Computed values

We ran ωB97X-D3(BJ) on gaseous Mo(MeCp)⁺ (triplet, cation of: (methylcyclopentadienyl)molybdenum) and found that its shortest Mo–C bond length (central atom to ligand) is 2.138 Å and its longest Mo–C distance from the central atom to a ligand is 2.276 Å.
When F on the O site complexed with an O monovacancy in rutile germanium oxide (P42/mnm) (lowest-energy structure taken separately for each charge) is calculated with DD-r²SCAN (remark: the pair may not be bound; not checked against measurements), the minimum eigenvalue of the elastic dipole tensor P(q = +3), electron chemical potential at the VBM (positive for a defect that expands the host) is -8.5 eV, the intermediate principal component of the defect elastic dipole in charge state +3, Fermi energy at the valence-band maximum, positive for a defect that expands the host is 11.7 eV and the P_max(q = +3, EF = E_VBM), largest eigenvalue of the elastic dipole tensor (positive = expansion) is 26.2 eV.
We ran PBEsol + Boltzmann transport with a constant relaxation time on hexagonal Ge3Hf5 (P63/mcm) (r²SCAN geometry) (remark: the same calculation in r2SCAN missed its lab check on Hall coefficients for a constant mean free path) and found that its low-field Hall coefficient R0 for H ∥ a at T = 295 K is -2.10 ×10⁻¹⁰ m³/C, its low-field ordinary Hall coeff. (295 K, B ∥ c, n-type negative) is 8.99 ×10⁻¹⁰ m³/C and its ordinary RH at 295 K (low-field limit, directional average, negative if electron-like) is 1.60 ×10⁻¹⁰ m³/C.
When Co substituting for Al at the Σ3 (112)[1-10] symmetric tilt grain boundary in CsCl-type RuAl (1.15 solute atoms per nm²) is calculated with PBEsol + Landauer transport (remark: the same calculation in r2SCAN missed its lab check on pure metals' clean boundaries; what a magnetic solute adds depends strongly on the functional; the functionals differ on the solute's moment; may not be converged), the spin-up resistance-area product is 1.55 fΩ m² and the RA_↓ is 1.65 fΩ m².
We ran transition-state theory on r²SCAN+rVV10 on the reaction O-H* + Si(nPr)(OMe)3 → O-Si(nPr)(OMe)2* + MeOH (first ligand exchange) on α-cristobalite SiO2(101) with 4.9 single silanols per nm² (1.63 nm² cell) (remark: this method missed its lab check on barriers; a higher saddle may lie on the way) and found that its log10 of the rate constant in s⁻¹ from the adsorbed state at 100 °C is 1.0, its log10 of the rate constant in s⁻¹ from the adsorbed state at 200 °C is 3.4, its log10 of the rate constant in s⁻¹ from the adsorbed state at 300 °C is 4.9 and its log10 of the rate constant in s⁻¹ from the adsorbed state at 400 °C is 5.9.
When the SiI2(CH3)2 adsorbate on Cu(111) is calculated with r²SCAN+rVV10//rev-vdW-DF2 (remark: the same calculation in rev-vdW-DF2 missed its lab check on binding energies), the ΔG of adsorption at 200 °C and a pressure of 10 Pa, harmonic adsorbate model is 0.30 eV, the ΔG of adsorption at 300 °C and a pressure of 10 Pa, harmonic adsorbate model is 0.56 eV and the ΔG of adsorption at 400 °C and a pressure of 10 Pa, harmonic adsorbate model is 0.81 eV.
When N on O's site in amorphous InGaZnO4 (cooled at 3 K/ps) (at an O site originally bonded to Ga at 1.84 Å, Ga at 1.86 Å, In at 2.20 Å) is calculated with HSE06 (relaxed in HSE06) (remark: a learned potential made the glass; not checked against measurements, and a related check on crystals missed; one site in one model), the transition level ε(-1/0) measured down from the CBM is 1.28 eV and the transition level ε(-1/0) measured from the VBM is 1.49 eV.
When rutile-phase TiO2 containing 2 Dy in place of Ti and 1 vacant O site per 16 formula units (lowest-energy configuration found, zero stress, space group P1) is calculated with r²SCAN+rVV10 (remark: not checked against measurements; the rutile cell is partly reconstructed; the rutile cell can't hold a distortion that may lower it), the effective co-ordination number of dysprosium is 6, the maximum deviation of dysprosium from its ideal crystallographic position is 0.34 Å and the maximum deviation of oxygen from its ideal crystallographic position is 0.43 Å.
We ran RPBE on the Al vacancy on Al-terminated D022 Al3Hf(101) (ideal cut, lowest-energy termination) (remark: the same calculation in r2SCAN missed its lab check on pure metals' adatoms) and found that its barrier height for migration along the [010] direction is 0.47 eV, its Ea of diffusion ∥ [010], formation energy included, stoichiometric crystal at 300 °C is 0.62 eV, its Em⊥, migration barrier perpendicular to the [010] direction is 0.69 eV and its E_f + Em, diffusion ⊥ [010], stoichiometric, 300 °C is 0.84 eV.
We ran PBEsol + Boltzmann transport with a constant relaxation time on tetragonal Al8Cu4Y (I4/mmm) (r²SCAN geometry) (remark: the same calculation in r2SCAN missed its lab check on Hall coefficients for a constant mean free path; a component's sign depends on the scattering that is assumed) and found that its low-field Hall coefficient R0 for H ∥ a at T = 295 K is 4.97 ×10⁻¹⁰ m³/C, its low-field ordinary Hall coeff. (295 K, B ∥ c, n-type negative) is 1.57 ×10⁻¹⁰ m³/C and its ordinary RH at 295 K (low-field limit, directional average, negative if electron-like) is 3.83 ×10⁻¹⁰ m³/C.
We ran PBE0-D3(BJ) on gaseous Al(SiH3)3 and found that its μ is 0.07 D, its HOMO energy level is -7.30 eV, its theoretical E_LUMO − E_HOMO is 4.68 eV, its vibrational zero-point energy is 190.6 kJ mol⁻¹, its S°(298 K) is 437 J/(mol K) and its harmonic wavenumber of the strongest infrared band is 837 1/cm.
When dissociative ionization of gas-phase BrF5 by electron impact to give BrF4⁺ + F + 2e⁻ is calculated with B2GP-PLYP-D3(BJ)//ωB97X-D3(BJ) (remark: not checked against measurements), the thermochemical threshold at 0 K is 13.19 eV.
When the BF adsorbate on Rh(211) is calculated with r²SCAN+rVV10//rev-vdW-DF2 (remark: the same calculation in rev-vdW-DF2 missed its lab check; the slab's lower magnetic state isn't used), the formation energy E_f with respect to gaseous BH3, HF and H2 is -3.62 eV.
When an isolated pair of neutral Ag and Sn atoms (lowest electronic state found, head-on collision, by centre-of-mass energy) is calculated with scalar-relativistic PBE0 (remark: not checked against measurements), the minimum approach distance at an energy of 1000 eV is 0.716 Å and the minimum approach distance at an energy of 3000 eV is 0.518 Å.
We ran rev-vdW-DF2 on HCN_ads → CH_ads + N_ads on silicon-terminated tetragonal WSi2(112) (remark: the surface itself rearranges) and found that its TS C···N distance (bond cleavage) is 2.12 Å, its ν‡ (magnitude of the imaginary frequency, fixed slab) is 301 1/cm, its net charge on the adsorbate at the saddle point (Bader partitioning) is -2.75 e and its zero-point energy contribution to the forward activation barrier is -0.07 eV.
We ran PBEsol + harmonic transition-state theory on rescaled r²SCAN geometries and vibrations on Cl diffusing interstitially in cubic palladium (Pd) (Fm-3m) (p(HCl) = p(H2) = 1 bar, assuming a dilute solution and no compound formation) (remark: not checked against measurements; run without spin, though r2SCAN would give the crystal moments) and found that its log₁₀[Φ/(atoms m⁻¹ s⁻¹)] at 100 °C is -47.9, its log₁₀[Φ/(atoms m⁻¹ s⁻¹)] at 400 °C is -18.9 and its log₁₀[Φ/(atoms m⁻¹ s⁻¹)] at 800 °C is -5.3.
When the reaction SiMe3(NMe2) → SiMe3* + NMe2* (SiMe3(NMe2) = (dimethylamino)trimethylsilane) on bare a-Al2O3 (1.11 nm² periodic slab model) is calculated with ωB97M-V//r²SCAN+rVV10 (remark: not checked against measurements; one patch of a glass that a learned potential made), the reaction energy with the products still adsorbed, referenced to the separated reactants is -2.23 eV.
When the reaction [Cd(H2O)7]²⁺ + C3H2O4²⁻ ⇌ [Cd(C3H2O4)(H2O)6] + H2O in aqueous solution (ligand, in any protonation state: malonate) is calculated with ωB97M-V/SMD//B3LYP-D4 with 12 explicit outer waters (remark: this method missed its lab check; the method's mean absolute error on like measurements is 1.8 log units), the log₁₀ K_bind (25 °C) is 1.8 and the standard Gibbs free energy change for the reaction at 25 °C is -10.0 kJ mol⁻¹.
When H at the Σ9 (114)[1-10] symmetric tilt grain boundary in fcc Ir (one solute atom per 1.25 nm²) is calculated with PBEsol (remark: the same calculation in r2SCAN missed its lab check), the minimum segregation energy over all sites, relative to an interstitial site in bulk Ir (negative if bound) is -0.76 eV.
When gaseous MoOCl4⁻ (doublet, anion of: tetrachlorooxomolybdenum) is calculated with ωB97X-D3(BJ), the Hirshfeld charge of the molybdenum atom is 0.64 e, the Hirshfeld charge of the oxygen atom is -0.30 e, the Hirshfeld partial charge on each chlorine atom is -0.33 e, the Hirshfeld Nα − Nβ for the Mo atom is 0.85, the Hirshfeld Nα − Nβ for the O atom is -0.04 and the Hirshfeld spin on each Cl is 0.05.
When the third transition state in the aqueous cleavage of the Sn-O bond of Sn(CH3)(OH)2-OSn(OH)2CH3 (a cluster model of a tin-oxo resist) by H2PO4⁻ (3 further explicit waters, etchant at 1 mol/L, a path on which the metal first binds the new group; at this point: Sn-O breaks) is calculated with B3LYP-D4/C-PCM, the Sn–O distance to the leaving group is 3.104 Å and the abs(ν_imag) is 125 1/cm.
When three-step thermal ALD of Al3Ta with TaBr5, Al(CH3)3 and H2 pulses, in that order, on Al-terminated Al3Ta(110) (doses: 10 Pa for 2 s then 100 Pa for 10 s then 100 Pa for 10 s, with 5 s purges) is calculated with a mean-field microkinetic model on rev-vdW-DF2 (worse than guessing on published processes) (remark: this model missed its lab check; saturation is unsure, as dense layers rebuild the surface; no growth of Al3Ta; that may be false, as this functional puts deposition too far uphill), the net growth per cycle of aluminum at a deposition temperature of 100 °C is 0.00 atoms/nm² and the net growth per cycle of tantalum at a deposition temperature of 100 °C is 0.032 atoms/nm².
We ran r²SCAN on the Cl dopant at the O site of amorphous In-Ga-O with cation ratio In:Ga = 3:1 (O site with bond lengths of 1.89, 1.98 Å (O–Ga) and 2.15, 2.45 Å (O–In) before defect formation, εF at the CBM, μ = ½E(Cl2) and ½E(O2)) (remark: a learned potential made the glass; not checked against measurements; one site in one model) and found that its energy required to form the defect in charge state +1 is 1.85 eV.
When Na on the Hf site in m-hafnium dioxide (charge state -3, free-carrier scattering neglected, defect concentration 1 × 10²⁰ cm⁻³, T = 300 K, RTA) is calculated with r²SCAN + T-matrix and Boltzmann transport (remark: this method missed its lab check on dopants that give free carriers; the defect's scattering is probably a little low; the host's anharmonic force constants fit less well than usual), the frequency below which phonons carry 50% of the heat is 2.1 THz and the mean free path below which phonons carry 50% of the heat is 38 nm.
We ran HSE06 on Cl on the O site in m-zirconium oxide (charge +2, spin 1/2, on the O site with 3 Zr at a mean 2.09 Å, about C1 symmetry, nucleus: Zr with 6 O at 2.03 to 2.20 Å and 1 Cl at 2.48 Å, 4.2 Å from the atom with the most spin) (remark: this charge is never the stable one; the isotropic part lacks core polarization) and found that its axial hyperfine parameter b of ⁹¹Zr (defined by A∥ = a + 2b) is -0.13 MHz.
We ran PBEsol on an anatase TiO2 supercell of 8 formula units with 4 Ti replaced by In and 2 O vacancies (most stable of the configurations tested, unstressed C2/m structure, axes as in ideal anatase with a ≤ b) (remark: the same calculation in r2SCAN+rVV10 missed its lab check; the anatase cell is partly reconstructed) and found that its ω_soft (E ∥ a) is 140 1/cm, its soft-mode frequency along the b axis is 240 1/cm, its soft phonon frequency for polarization along c is 142 1/cm, its proportion of the ionic dielectric response along a arising from the soft phonon is 0.16, its relative weight of the soft mode in the phonon part of the permittivity (E ∥ b) is 0.35 and its soft-mode fraction of the ionic dielectric tensor component ε_ion,cc is 0.14.
When an adlayer of iPr-amd on Al-terminated θ-CuAl2(001) (1.83 nm² cell, iPr-amd: N,N'-diisopropylacetamidinate) is calculated with rev-vdW-DF2, the work function at a coverage of 0.5 per nm² is 3.40 eV, the adsorbate Bader charge, averaged over the adlayer, at 0.5 adsorbates/nm² is -1.01 e, the work function at a coverage of 1.1 per nm² is 2.96 eV, the adsorbate Bader charge, averaged over the adlayer, at 1.1 adsorbates/nm² is -1.03 e, the work function at a coverage of 1.6 per nm² is 2.64 eV and the adsorbate Bader charge, averaged over the adlayer, at 1.6 adsorbates/nm² is -1.04 e.
When interstitial H in zinc monoselenide (ZnSe) is calculated with r²SCAN, the nearest-neighbour H–Se distance, charge state +1 is 1.49 Å and the nearest-neighbour H–Zn distance, charge state -1 is 1.68 Å.
When the gas-phase dissociation SiBr(OMe)2 → SiBr(OMe) + OCH3 is calculated with B2GP-PLYP-D3(BJ)//ωB97X-D3(BJ) (remark: not checked against measurements), the bond dissociation energy (BDE) at 0 K is 2.92 eV.
We ran rev-vdW-DF2 on Ga in place of one Zr atom 1.1 Å below the Si-terminated ZrSi2(021) surface (axes c < a < b, Ga relaxes off the site) (remark: this method missed its lab check on pure metals) and found that its substitution energy of Ga for Zr (Ga referenced to gas-phase GaH3 minus 3/2 H2, Zr to solid Zr) is 1.25 eV.
We ran harmonic transition-state theory on optB88-vdW//rev-vdW-DF2 on NH3* + O* → NH2* + OH* on Si-terminated RhSi(011) (MnP-type, b < a < c) (remark: the same calculation in rev-vdW-DF2 missed its lab check on barriers) and found that its 300 °C reverse rate constant per site at unit coverages, log10(k/s⁻¹) is 2.4.
When the gas-phase dissociative electron attachment e⁻ + GeHBr → GeBr⁻ + H is calculated with CCSD(T)//ωB97X-D3(BJ) (remark: not checked against measurements), the thermochemical threshold at 0 K is 1.38 eV.